Calculated properties

Heusler TiCo2Mn [Fm-3m] by PBE (remark: doubtful) => spin polarization ratio near the Fermi energy 61.42 %
stannite Cu2CoSiS4, pressure: 10 GPa by HSE06 => magnetic moment per atom 0.0 μ_B/atom
Mo2 S2 Se1 Te1 [P3m1], ε_[0001] = -1%, uniaxial by PBE+D3(BJ) => unit cell dimension a 3.263 Å, length of lattice vector c 12.51 Å, theoretical density 6.660 g/cm^3, average nearest-neighbor distance ⟨dNN⟩ 2.499 Å, minimum distance from Mo to its nearest neighbors 2.425 Å, d_max from Mo to its first coordination shell 2.695 Å
Co9 Nb1 Ta1 Ti1 [P4mm], under biaxial strain of +1.5% in the (110) plane by PBEsol => strain perpendicular to the (110) plane -0.898 %
In4 P1 Sb3 [P-43m], ε_[110] = +1.5%, uniaxial by r2SCAN => strain energy 1.364 meV per atom, σ (uniaxial, tension positive) 0.902 GPa
Cr1 K1 La1 O4 [Cmmm], Amm2 site ordering, fraction of unlike pairs = 67% by CHGNet 0.3.0 (machine-learned potential) => largest normal-mode wavenumber at the simulation cell's Brillouin-zone center 543.0 cm-1, ΔE relative to the I4mm configuration -1.079 meV per atom
Sn3SSe2 [P-3m1], at 4.5 GPa by PBEsol (remark: without LO-TO splitting) => highest optical phonon frequency at Γ 218 cm-1
L12-ordered Au3Cu by r2SCAN (remark: doubtful) => near-Fermi-level density of states (DOS, window half-width ≈ 0.2 eV) 0.320 states/eV per atom
AgSbO3 [R-3], on the lattice of NaSbO3 by CHGNet 0.3.0 (machine-learned potential) => C11 161.5 GPa, C12 105.3 GPa, C13 78.54 GPa, C33 93.66 GPa, C44 -19.14 GPa
Ni3 Ru1 Si4 [Pm] by GFN1-xTB (tight binding) (remark: without LO-TO splitting) => highest optical phonon frequency at Γ 353 cm-1
Fe1 Te2 Zn1 [P-4m2], under biaxial strain of +2.4% in the (001) plane by rev-vdW-DF2 => maximum local spin moment 2.765 μB, strain energy 3.784 meV per atom, average of the two in-plane principal stresses (tension taken as positive) 1.009 GPa
Mo1 S1 Se1, 2D sheet by r2SCAN (remark: doubtful) => ionization energy 5.5 eV